DFT results

At the r2SCAN level, the (C_i + As_C) complex in cubic C (Fd-3m, No. 227) (Cs geometry, charge q = -1) (remark: the defect has a further local mode, which wasn't calculated) shows a mean distance from C to 3 C neighbours (for the defect's C) of 1.359 Å and a net spin moment of 0 μB.